1. tetragonal CsK2SbO4 (I-4, no. 82): DFT (LDA) elastic constant C11 87.83 GPa, elastic constant C12 23.04 GPa, elastic constant C13 20.82 GPa, elastic constant C33 64.34 GPa, elastic constant C44 -3.13 GPa
2. rhombohedral GaZn2Au (R3m, no. 160): PET-OMAD-S (machine-learned potential) elastic constant C11 107.4 GPa, elastic constant C12 100.5 GPa, elastic constant C13 58.77 GPa, elastic constant C33 107.7 GPa, elastic constant C44 5.94 GPa
3. tetragonal Cu3Ti5 (P-4m2, no. 115): EAM (force field) (remark: doubtful: it relaxed to a cell whose proportions differ from the given one's by over 8%) elastic constant C11 209.4 GPa, elastic constant C12 35.23 GPa, elastic constant C13 42.19 GPa, elastic constant C33 221.5 GPa, elastic constant C44 -0.35 GPa
4. rhombohedral B5N2As3 (R3m, no. 160): SevenNet-0 (machine-learned potential) (remark: doubtful: it relaxed to a cell whose proportions differ from the given one's by over 8%) elastic constant C11 127.5 GPa, elastic constant C12 245.0 GPa, elastic constant C13 125.9 GPa, elastic constant C33 405.7 GPa, elastic constant C44 85.15 GPa
5. tetragonal Rh2FeTi3 (P4/mmm, no. 123): DFT-r2SCAN (remark: doubtful: the cells may be in different spin or electronic states, so their differences needn't come from the stated change) elastic constant C11 346.0 GPa, elastic constant C12 111.2 GPa, elastic constant C13 160.3 GPa, elastic constant C33 278.8 GPa, elastic constant C44 58.78 GPa
6. PbZnSnS3 (P3m1): PET-OMat-S (machine-learned potential) (remark: doubtful: it relaxed to a cell whose proportions differ from the given one's by over 8%) elastic constant C11 7.84 GPa, elastic constant C12 93.62 GPa, elastic constant C13 9.67 GPa, elastic constant C33 16.19 GPa, elastic constant C44 -46.21 GPa
7. K2RbPS4 (I-42m): PET-OMat-S (machine-learned potential) (remark: doubtful: the cell is unstable against strain in DFT) elastic constant C11 36.82 GPa, elastic constant C12 6.91 GPa, elastic constant C13 10.60 GPa, elastic constant C33 23.48 GPa, elastic constant C44 5.50 GPa
8. hexagonal Al2CN2O2 (P6_3/mmc, no. 194): SevenNet-l3i5 (machine-learned potential) (remark: doubtful: the cell is unstable against strain in DFT) elastic constant C11 175.1 GPa, elastic constant C12 196.7 GPa, elastic constant C13 17.02 GPa, elastic constant C33 51.38 GPa, elastic constant C44 11.94 GPa
9. tetragonal Ga2VF4 (I4/mmm, no. 139): DFT-r2SCAN elastic constant C11 153.2 GPa, elastic constant C12 43.87 GPa, elastic constant C13 12.61 GPa, elastic constant C33 130.0 GPa, elastic constant C44 16.15 GPa, largest spin moment on one atom 1.778 μB
10. Rb2LuGaBr6 (R-3): DFT-HSE06 (remark: doubtful: the cell is unstable against strain in DFT) elastic constant C11 23.20 GPa, elastic constant C12 14.70 GPa, elastic constant C13 9.84 GPa, elastic constant C33 16.51 GPa, elastic constant C44 0.35 GPa
11. tetragonal ZrScTe (P4/nmm, no. 129): MACE-MPA-0 (machine-learned potential) elastic constant C11 90.71 GPa, elastic constant C12 102.6 GPa, elastic constant C13 59.33 GPa, elastic constant C33 141.9 GPa, elastic constant C44 25.59 GPa
12. tetragonal Ag2CaSe2 (I4/mmm, no. 139): PET-OMat-S (machine-learned potential) elastic constant C11 92.48 GPa, elastic constant C12 38.44 GPa, elastic constant C13 32.74 GPa, elastic constant C33 104.4 GPa, elastic constant C44 -5.37 GPa